crystal & space group & system & method & remark & result \\
\hline
Cr$_{2}$Ag$_{2}$SbS$_{6}$ & #12 & - & LDA & doubtful: it includes the strain energy of another functional's geometry & enthalpy of formation -0.38 eV/atom \\
Ba$_{2}$MgS$_{2}$I$_{2}$ & #139 & (100) slab, 12.4 Å film & HISS & - & theoretical minimum direct energy gap 3.676 eV \\
Cd3Hg3S4Se2 & P3m1 & P substituting for Se (next to 4 Cd), 1 in 6 & r2SCAN & - & a 4.218 Å; length of lattice vector c 20.83 Å; avg. dopant–NN distance (4 neighbors) 2.495 Å; lattice volume change on a per-atom basis -0.740 % \\
Au$_{5}$Ag & #187 & - & WC & doubtful & average DOS within approximately ±0.4 eV of the Fermi level 0.332 states/eV per atom \\
Ag2SiSe3 & Cmc21 & - & LDA & - & directionally averaged hole effective mass (harmonic mean) 0.652 m_e \\
TaNb$_{2}$WSe$_{8}$ & #25 & neutral Se$_{Ta}$ defect, 48-atom cell & r2SCAN+D3(BJ) & - & average DOS within approximately ±0.4 eV of the Fermi level 0.443 states/eV per atom \\
Ag$_{2}$CdSiS$_{3}$Se & #8 & (010) slab, 3.9 Å film & r2SCAN+rVV10 & - & theoretical band gap 2.29 eV \\
BiSb3Se4Cl4 & Cm & - & r2SCAN+D3(BJ) & - & directionally averaged hole effective mass (harmonic mean) 1.002 m_e; ω$_{max}$(Γ) of the simulation cell 226.0 cm⁻¹; enthalpy of mixing ΔH$_{mix}$ from the P21/m end members SbSeCl and BiSeCl -2.653 meV/atom \\
Mo4Cr3 & Cmmm & - & PBEsol & - & average DOS within approximately ±0.4 eV of the Fermi level 0.975 states/eV per atom \\
La2Ir3RhSi4 & C222 & As substituting for Si (next to 4 Ir and 1 Si), 1 in 12 & PBEsol & - & energy of substitution 0.75 eV \\
GaAlS$_{3}$ & #155 & neutral Al$_{i}$ defect, 70-atom cell, from the pure elements & PET-OMat-S (machine-learned potential) & - & formation energy -0.11 eV \\
TiNbCAs & P63mc & neutral As interstitial, 32-atom cell & LDA & - & average DOS within approximately ±0.4 eV of the Fermi level 0.354 states/eV per atom \\